Computed values

| compound | symmetry | theory | result |
|---|---|---|---|
| MnTh₂N₃ | Immm, #71 | r2SCAN meta-GGA | average Bader volume per Mn atom 11.8 Å3; average Bader volume per Th atom 18.6 Å3; average Bader volume per N atom 12.5 Å3 |
| Ba₃MgAg₃ | C2/m, #12 | r2SCAN meta-GGA | average Bader volume per Ba atom 34.1 Å3; average Bader volume per Mg atom 15.3 Å3; average Bader volume per Ag atom 41.0 Å3 |
| Ba₂ZnCoO₂Te₂ | P3m1, #156 | r²SCAN+rVV10 | average Bader volume per Ba atom 26.8 Å3; average Bader volume per Zn atom 15.3 Å3; average Bader volume per Co atom 15.3 Å3; average Bader volume per O atom 17.7 Å3; average Bader volume per Te atom 40.4 Å3 |
| Tl₂AgAlCl₆ | P3̄m1, #164 | r²SCAN+rVV10 | average Bader volume per Tl atom 32.9 Å3; average Bader volume per Ag atom 19.9 Å3; average Bader volume per Al atom 4.2 Å3; average Bader volume per Cl atom 28.5 Å3 |
| Mg₂IrPd | P4/mmm, #123 | r2SCAN meta-GGA | average Bader volume per Mg atom 5.1 Å3; average Bader volume per Ir atom 27.4 Å3; average Bader volume per Pd atom 22.8 Å3 |
| HfFe₃Ge₂ | P6₃/mmc, #194 | r2SCAN meta-GGA | average Bader volume per Hf atom 14.8 Å3; average Bader volume per Fe atom 12.0 Å3; average Bader volume per Ge atom 17.6 Å3 |
| LaRu₂Sb₂ | P4/nmm, #129 | r2SCAN meta-GGA | average Bader volume per La atom 22.1 Å3; average Bader volume per Ru atom 21.0 Å3; average Bader volume per Sb atom 22.0 Å3 |
| Lu₆IrO₁₂ | R3̄, #148 | r2SCAN meta-GGA | average Bader volume per Lu atom 11.8 Å3; average Bader volume per Ir atom 10.9 Å3; average Bader volume per O atom 13.3 Å3 |
| ScCuSi | Pnma, #62 | r2SCAN meta-GGA | average Bader volume per Sc atom 11.0 Å3; average Bader volume per Cu atom 15.0 Å3; average Bader volume per Si atom 20.6 Å3 |
| Sc5Ga2Sn | I4/mcm | r2SCAN meta-GGA | average Bader volume per Sc atom 14.0 Å3; average Bader volume per Ga atom 29.7 Å3; average Bader volume per Sn atom 41.5 Å3 |
| MgPdPt₁₄ | P4/mmm, #123 | r2SCAN meta-GGA | average Bader volume per Mg atom 4.8 Å3; average Bader volume per Pd atom 13.4 Å3; average Bader volume per Pt atom 16.1 Å3 |
| Tl₂AgSn₃S₈ | R3m, #160 | r²SCAN+rVV10 | average Bader volume per Tl atom 35.8 Å3; average Bader volume per Ag atom 16.5 Å3; average Bader volume per Sn atom 14.5 Å3; average Bader volume per S atom 28.5 Å3 |
| Sc2PdGa2 | P4/mbm | r2SCAN meta-GGA | average Bader volume per Sc atom 11.8 Å3; average Bader volume per Pd atom 24.8 Å3; average Bader volume per Ga atom 20.9 Å3 |
| CsRaP | Pnma, #62 | r²SCAN+rVV10 | average Bader volume per Cs atom 39.7 Å3; average Bader volume per Ra atom 34.8 Å3; average Bader volume per P atom 46.0 Å3 |
| Ca₂IrGa₂ | C2/m, #12 | r2SCAN meta-GGA | average Bader volume per Ca atom 15.0 Å3; average Bader volume per Ir atom 29.5 Å3; average Bader volume per Ga atom 25.8 Å3 |
| CaMg7 | Fm-3m | r2SCAN meta-GGA | average Bader volume per Ca atom 16.2 Å3; average Bader volume per Mg atom 26.4 Å3 |
| Nb₅Ru₄Si₄ | I4/m, #87 | r2SCAN meta-GGA | average Bader volume per Nb atom 15.0 Å3; average Bader volume per Ru atom 15.5 Å3; average Bader volume per Si atom 14.8 Å3 |
| SrRh3B2 | P6/mmm | r2SCAN meta-GGA | average Bader volume per Sr atom 15.5 Å3; average Bader volume per Rh atom 16.5 Å3; average Bader volume per B atom 7.9 Å3 |
| V₅Mo₄Pd | P4/mmm, #123 | r2SCAN meta-GGA | average Bader volume per V atom 10.7 Å3; average Bader volume per Mo atom 17.8 Å3; average Bader volume per Pd atom 19.0 Å3 |
| C₅H₉Al₃FN₂O₁₂P₃ | P1̄, #2 | r²SCAN+rVV10 | average Bader volume per F atom 12.9 Å3 |
| NbRu | Pmma, #51 | r2SCAN meta-GGA | average Bader volume per Nb atom 13.2 Å3; average Bader volume per Ru atom 18.4 Å3 |
| TaFeAs | Pnma, #62 | r2SCAN meta-GGA | average Bader volume per Ta atom 14.1 Å3; average Bader volume per Fe atom 11.3 Å3; average Bader volume per As atom 16.4 Å3 |
| Y₄SnSe₂S | Imma, #74 | r²SCAN+rVV10 | average Bader volume per Y atom 16.2 Å3; average Bader volume per Sn atom 38.4 Å3; average Bader volume per Se atom 32.4 Å3; average Bader volume per S atom 29.0 Å3 |
| Ba₂ZnNpO₆ | Fm3̄m, #225 | r²SCAN+U | average Bader volume per Ba atom 22.4 Å3; average Bader volume per Zn atom 8.8 Å3; average Bader volume per Np atom 13.3 Å3; average Bader volume per O atom 13.2 Å3 |
| Mg₂Ga₆Ge | Immm, #71 | r2SCAN meta-GGA | average Bader volume per Mg atom 6.9 Å3; average Bader volume per Ga atom 21.1 Å3; average Bader volume per Ge atom 24.8 Å3 |
| HfZr₂Zn | P4/mmm, #123 | r2SCAN meta-GGA | average Bader volume per Hf atom 22.5 Å3; average Bader volume per Zr atom 19.8 Å3; average Bader volume per Zn atom 21.1 Å3 |
| C6H4BrN3O4 | P21/c | r²SCAN+rVV10 | average Bader volume per C atom 9.3 Å3; average Bader volume per H atom 4.0 Å3; average Bader volume per O atom 15.6 Å3; average Bader volume per N atom 10.2 Å3; average Bader volume per Br atom 32.9 Å3 |
| Li₄Mg₂HgTl | P4̄m2, #115 | r2SCAN meta-GGA | average Bader volume per Li atom 4.1 Å3; average Bader volume per Mg atom 10.7 Å3; average Bader volume per Hg atom 55.7 Å3; average Bader volume per Tl atom 58.0 Å3 |
| ErZrSb | I4/mmm, #139 | r2SCAN meta-GGA | average Bader volume per Er atom 18.5 Å3; average Bader volume per Zr atom 20.1 Å3; average Bader volume per Sb atom 35.8 Å3 |
| ScTaPt₄ | C2/m, #12 | r2SCAN meta-GGA | average Bader volume per Sc atom 9.6 Å3; average Bader volume per Ta atom 12.3 Å3; average Bader volume per Pt atom 18.8 Å3 |
| CsK₂AgO₂ | I4/mmm, #139 | r²SCAN+rVV10 | average Bader volume per Cs atom 35.8 Å3; average Bader volume per K atom 19.4 Å3; average Bader volume per Ag atom 30.0 Å3; average Bader volume per O atom 17.2 Å3 |
| Zn₂V₃O₈ | C2/m, #12 | r²SCAN+U | average Bader volume per Zn atom 9.8 Å3; average Bader volume per V atom 6.8 Å3; average Bader volume per O atom 12.3 Å3 |